Calculated properties

According to DFT-r2SCAN, Zr2BTe (space group P63/mmc, No. 194) has a mean atomic volume of 19 Å^3/atom.
At the PET-OMAD-S (machine-learned potential) level, AlZn2Mg2 (space group P4/mbm, No. 127) shows a mean atomic volume of 18 Å^3/atom.
According to DFT-PBEsol, Sc2SbS (space group R-3m) has a mean atomic volume of 20 Å^3/atom.
According to DFT-HSE06, Ge3Si (space group I-42d, No. 122) has a mean atomic volume of 22 Å^3/atom.
According to DFT-r2SCAN, Ni2RhPdAsP (space group P4mm, No. 99) has a mean atomic volume of 13 Å^3/atom.
According to HSE06+D3(BJ), Re2Mo2S5Te3 (space group Pm, No. 6) has a mean atomic volume of 19 Å^3/atom.
At the OFR2 level, Cu2HPS4 (space group P1, No. 1) shows a mean atomic volume of 16 Å^3/atom.
At the DFT-PBEsol level, Sn2Ga3PtCa3 (space group P-62m, No. 189) shows a mean atomic volume of 22 Å^3/atom.
According to DFT-r2SCAN, ZnMgGeSiAs4 (space group I-4, No. 82) has a mean atomic volume of 23 Å^3/atom.
At the DFT-r2SCAN level, Cu5Pt (space group C2/m, No. 12) shows a mean atomic volume of 12 Å^3/atom.
At the vdW-DF3-opt1 level, MgHgCd2Te4 (space group P1, No. 1) shows a mean atomic volume of 35 Å^3/atom.
At the DFT-PBEsol level, PdPt2Sr4 (space group R-3m, No. 166) shows a mean atomic volume of 27 Å^3/atom.